L12 Ni3Sn in Pm-3m, +1.6% [001] uniaxial strain
functional: PET-OMAD-S (machine-learned potential)
strain energy: 1.680 meV per atom
uniaxial stress (tension positive): 2.765 GPa

KIrS2 in R3m, -1.5% [0001] uniaxial strain
functional: PET-OMAD-S+D3(BJ) (machine-learned potential)
strain energy: 1.162 meV per atom
uniaxial stress (tension positive): -1.313 GPa

ZrSi2CGe2 in Imm2, -3% equibiaxial strain in (100)
functional: PET-OMat-S (machine-learned potential)
strain energy: 16.41 meV per atom
average in-plane stress (tensile positive): -4.192 GPa

rhombohedral LaAlO3, +2% axial strain along [11-20] at fixed cross-section
functional: PET-MAD-S 1.6 (machine-learned potential)
strain energy: 4.632 meV per atom
uniaxial stress (tension positive): 6.695 GPa

SbS2 in C2/m, +1% equibiaxial strain in (001)
functional: r2SCAN+D3(BJ)
strain energy: 1.331 meV per atom
average in-plane stress (tensile positive): 0.900 GPa

antifluorite Li2O, +1.5% [111] uniaxial strain
functional: PET-OMat-S (machine-learned potential)
strain energy: 0.819 meV per atom
uniaxial stress (tension positive): 2.059 GPa

IrPtSn4 in P4/mmm, -1.6% biaxial strain in the (001) plane
functional: r2SCAN+SOC
strain energy: 5.556 meV per atom
average in-plane stress (tensile positive): -2.786 GPa

NaSr2LaSe4 in P2/m, -1% equibiaxial strain in (001)
functional: PBEsol
strain energy: 1.346 meV per atom
average in-plane stress (tensile positive): -0.763 GPa

In5N2PAs2 in R3m, (0001) in-plane biaxial strain of +2.4%, no out-of-plane cell relaxation
functional: PET-OMAD-S (machine-learned potential)
strain energy: 12.02 meV per atom
average in-plane stress (tensile positive): 3.439 GPa

SrY2F8 in C2/m, -1.5% uniaxial strain along [001], other dimensions held
functional: r2SCAN
strain energy: 1.559 meV per atom
uniaxial stress (tension positive): -2.572 GPa

Ag2Ga2SSe3 in C2, +1.6% equibiaxial strain in (001)
functional: r2SCAN
strain energy: 2.897 meV per atom
average in-plane stress (tensile positive): 1.231 GPa

Zr3SeS5 in R3, (0001) in-plane biaxial strain of +1%, no out-of-plane cell relaxation
functional: r2SCAN+D3(BJ)
strain energy: 2.349 meV per atom
average in-plane stress (tensile positive): 1.585 GPa

beta-Cu2HgI4 in I-42m, +3% uniaxial strain along [001]
functional: r2SCAN
strain energy: 1.434 meV per atom
uniaxial stress (tension positive): 0.469 GPa

InGa5P3Sb3 in P3m1, -1% equibiaxial strain in (11-20)
functional: PET-MAD-S 1.6 (machine-learned potential)
strain energy: 1.983 meV per atom
average in-plane stress (tensile positive): -1.253 GPa

rutile-type RuO2, -1.5% equibiaxial strain in (110)
functional: SevenNet-l3i5 (machine-learned potential)
strain energy: 8.720 meV per atom
average in-plane stress (tensile positive): -8.738 GPa

W2Mo2S7Se in P3m1, -0.75% equibiaxial strain in (0001)
functional: r2SCAN+D3(BJ)
strain energy: 1.904 meV per atom
average in-plane stress (tensile positive): -2.258 GPa

InAlCl6 in C2, -0.5% equibiaxial strain in (001)
functional: r2SCAN+D3(BJ)
strain energy: 0.299 meV per atom
average in-plane stress (tensile positive): -0.396 GPa

LaTaO4 in Cmc21, -1.2% biaxial strain in the (010) plane
functional: PET-MAD-S 1.6 (machine-learned potential)
strain energy: 4.716 meV per atom
average in-plane stress (tensile positive): -4.703 GPa

CdZn3Te4 in P-4m2, (001) in-plane biaxial strain of +1.6%, no out-of-plane cell relaxation
functional: Stillinger-Weber (force field)
strain energy: 5.410 meV per atom
average in-plane stress (tensile positive): 1.785 GPa

HgZn3S3Te in R3m, -1.6% [1-100] uniaxial strain
functional: Stillinger-Weber (force field)
strain energy: 1.425 meV per atom
uniaxial stress (tension positive): -1.166 GPa

Rb4ClBr3 in Pm-3m, +2.4% [110] uniaxial strain
functional: PET-MAD-S 1.6+D3(BJ) (machine-learned potential)
strain energy: 1.055 meV per atom
uniaxial stress (tension positive): 0.360 GPa

In3BN3P in P3m1, -2% equibiaxial strain in (11-20)
functional: MACE-MPA-0 (machine-learned potential)
strain energy: 6.480 meV per atom
average in-plane stress (tensile positive): -3.352 GPa

CuPt-ordered InAlP2 in R3m, -2% equibiaxial strain in (0001)
functional: r2SCAN
strain energy: 10.09 meV per atom
average in-plane stress (tensile positive): -3.599 GPa

PoCl in C2/m, +2.25% equibiaxial strain in (001)
functional: r2SCAN+rVV10
strain energy: 5.654 meV per atom
average in-plane stress (tensile positive): 1.214 GPa

wurtzite AlN in P6_3mc, -3.6% equibiaxial strain in (10-10)
functional: MEAM (force field)
strain energy: 23.06 meV per atom
average in-plane stress (tensile positive): -9.792 GPa

Ga3AlNAs3 in Pm, -0.5% biaxial strain in the (001) plane
functional: r2SCAN
strain energy: 0.572 meV per atom
average in-plane stress (tensile positive): -0.968 GPa

InAl3AsSb3 in Cm, +2% biaxial strain in the (001) plane
functional: PBEsol
strain energy: 6.418 meV per atom
average in-plane stress (tensile positive): 1.761 GPa

TaAsO5 in P4/nmm, -3.6% axial strain along [110] at fixed cross-section
functional: PET-OMAD-S (machine-learned potential)
strain energy: 11.85 meV per atom
uniaxial stress (tension positive): -8.270 GPa

CuIn3Sb2Te2 in P-4m2, -3% uniaxial strain along [100]
functional: BEEF-vdW
strain energy: 4.807 meV per atom
uniaxial stress (tension positive): -1.494 GPa

rutile SnO2 in P42/mnm, -1.2% uniaxial strain along [100]
functional: rigid-ion Morse (force field)
strain energy: 0.950 meV per atom
uniaxial stress (tension positive): -2.115 GPa

In4AsPSb2 in Cm, +3.6% [010]/[100] shear strain
functional: optB88-vdW
strain energy: 2.146 meV per atom
shearing stress: 0.600 GPa

B20 FeSi, (001) in-plane biaxial strain of +3%, no out-of-plane cell relaxation
functional: PBEsol
strain energy: 30.61 meV per atom
average in-plane stress (tensile positive): 14.26 GPa